First-principles data

Measurements on Cu3 Sb1 (phase not stated) find a formation enthalpy of -2.5 kcal/mol (298 K). With r²SCAN, we obtain for Cu3 Sb1 [P6₃/mmc] an energy of formation of 0.1 eV per atom. Experiment gives CdTeO3 (phase not stated) a formation enthalpy of -645.6 kJ/mol (crystalline). With r²SCAN, we obtain for CdTeO3 [Pbca] an energy of formation of -1.2 eV per atom. With r²SCAN, we obtain for Cs8 Sb4 Sn1 [Fd3̄m] an energy of formation of -0.6 eV per atom. With r²SCAN, we obtain for C1 Re3 [R3̄c] an energy of formation of 0.2 eV per atom. Calculations on Mo3 O14 V2 [Pna2₁] with r2SCAN+U yield an energy of formation of -2.0 eV per atom. With r2SCAN+rVV10, we obtain for BiBO3 [R-3c] an energy of formation of -2.0 eV per atom. Calculations on Ti3BeB4C [Amm2] with r²SCAN yield an energy of formation of -0.9 eV per atom. Calculations on Al1 Cr1 O8 V2 [C2/m] with r2SCAN+U yield an energy of formation of -2.6 eV per atom. With r²SCAN, we obtain for In17 Mg4 N30 Sn4 Y5 [P3] an energy of formation of -0.5 eV per atom. Calculations on Br4 Cd1 Na2 [Pbam] with r2SCAN+rVV10 yield an energy of formation of -1.5 eV per atom. Calculations on Ge7 Te8 [Fm3̄m] with r²SCAN yield an energy of formation of 0.0 eV per atom. With r2SCAN+rVV10, we obtain for Ga2 Ge2 S7 [Imm2] an energy of formation of -0.6 eV per atom. With r²SCAN, we obtain for H6 Ir1 Y1 [F4̄3m] an energy of formation of -0.6 eV per atom. Calculations on Al3 Cu1 Dy1 [I4mm] with r²SCAN yield an energy of formation of -0.5 eV per atom. With r²SCAN, we obtain for Ge2 Tc5 W2 [I4mm] an energy of formation of 0.0 eV per atom. With r²SCAN, we obtain for As3 Cd1 Ga3 S2 Zn1 [Cmc2₁] an energy of formation of -0.6 eV per atom. With r²SCAN, we obtain for Sc8N7 [P-3m1] an energy of formation of -2.0 eV per atom. Calculations on Al1 Os2 Ti1 [P4/mmm] with r²SCAN yield an energy of formation of -0.6 eV per atom. With r2SCAN+rVV10, we obtain for Th3P4-type Zr₃N₄ an energy of formation of -1.8 eV per atom. With r2SCAN+rVV10, we obtain for Ba1 Cu2 [P6/mmm] an energy of formation of 0.0 eV per atom. Calculations on Ca3 O12 V3 Zn2 [I4₁/acd] with r2SCAN+U yield an energy of formation of -2.7 eV per atom. Calculations on CdZnSb2 [Pca21] with r2SCAN+rVV10 yield an energy of formation of -0.1 eV per atom. Calculations on Mg1 S3 Zn2 [Imm2] with r2SCAN+rVV10 yield an energy of formation of -1.2 eV per atom. Calculations on CeVO4 [I41/amd] with r2SCAN+U yield an energy of formation of -3.2 eV per atom.